First-principles data

rev-vdW-DF2 predicts that the band of the symmetric C-H stretch of CH3 bonded to Si (3 modes per cell) at the reacting site before the step O-SiMe3* + SiH2Cl2 → O-SiH2Cl* + SiMe3Cl (earlier: SiMe3(NMe2) binds at O-H and loses NMe2 as HNMe2) on α-cristobalite SiO2(101) with 4.9 single silanols per nm² (1.6 nm² cell) (remark: such values missed their lab check in r2SCAN+rVV10) has an intensity-weighted mean harmonic frequency of 2931 cm⁻¹.